compound & space group & case & theory & remark & work function [eV] \\
\hline
TiIrP & P-62m & (10-10) surface plane, slab thickness = 10.7 Å & r2SCAN & - & 4.0 \\
La2CoAg & P21/m & (110) surface, 10.3 Å film & r2SCAN & - & 2.9 \\
Al₂Cu & P2₁/m & (0 1 0) surface plane, slab thickness = 9.7 Å & LDA & - & 4.5 \\
SrMg₅In₂ & Immm & (0 1 0) surface plane, slab thickness = 8.7 Å & r2SCAN & - & 3.4 \\
Co₂N & P-31m & (11-20) surface plane, slab thickness = 9.3 Å & N12 & - & 4.1 \\
Au₅In & P2/m & (1 1 0) surface plane, slab thickness = 8.5 Å & r2SCAN & doubtful: the cells may differ in a second way, such as a distortion that only some of them made, so their differences needn't come from the stated change & 4.7 \\
Ag3CuIn3 & P63/mmc & (10-10) surface, 14.4 Å film & r2SCAN+D3(BJ)-ATM & - & 4.1 \\
Hf₄Pd & I4/mmm & (1 1 0) surface plane, slab thickness = 6.8 Å & PBEsol & - & 4.0 \\
PtAuAg₂ & C2/m & (0 1 0) surface plane, slab thickness = 4.2 Å & PBEsol & - & 4.8 \\
La₂Pd₄InAl & P-3m1 & (10-10) surface plane, slab thickness = 11.7 Å & WC & - & 3.1 \\
Ti₅S₄ & I4/m & (1 1 0) surface plane, slab thickness = 19.7 Å & PBEsol & - & 3.6 \\
Hf2Zn2Ga & Cmmm & (110) surface, 4.0 Å film & mTASK & - & 3.7 \\
CrB-type VB & Cmcm & (100) surface, 6.0 Å film & HSE06 & - & 3.9 \\
Au6Ag2In & C2/m & (010) surface, 6.3 Å film & PBEsol & - & 4.8 \\
Mg₄Au₃As & R-3m & (10-10) surface plane, slab thickness = 6.7 Å & HSE06 & - & 4.0 \\
FeCo₄Ga₅ & P4/mmm & (1 0 1) surface plane, slab thickness = 11.1 Å & PBEsol & - & 4.2 \\
Sc₂Ag₂C & - & thin (11-20)-oriented layer, thickness: approx. 10 Å, indexing: ordered cell, substitution: Lu for outermost Sc & HSE06 & doubtful: this k-mesh is coarse for a metal & 2.8 \\
SrPtGe & P2₁3 & (0 0 1) surface plane, slab thickness = 13.2 Å & r2SCAN & - & 3.3 \\
SrPtIn4 & Cmcm & (110) surface, 4.4 Å film & PBEsol & - & 3.8 \\
Ag₇Cu₂ & C2/m & (1 0 0) surface plane, slab thickness = 17.3 Å & BEEF-vdW & - & 4.4 \\
Fe₆Co₂N & I4/mmm & (1 0 1) surface plane, slab thickness = 12.3 Å & PBEsol & - & 4.9 \\
YCo2Ga2 & I4/mmm & (100) surface, 8.0 Å film & HSE06 & - & 4.1 \\
TiPd₇Cu₄ & P-3m1 & (10-10) surface plane, slab thickness = 11.1 Å & LDA & doubtful: the cell's symmetry or starting geometry may have kept it from a lower structure & 5.1 \\
PtCu3 & P63/mmc & (0001) surface, 6.3 Å film & r2SCAN & doubtful & 5.1 \\